{"compound": "HfSc2Pt2Ag3", "space_group": "#38", "system": "under 20 GPa", "method": "r²SCAN", "volume [Å³ per atom]": 16.6}
{"compound": "Ba2SnTiO6", "space_group": "P4/mmm", "system": "started as P4/mmm", "method": "SCAN", "volume [Å³ per atom]": 13.4}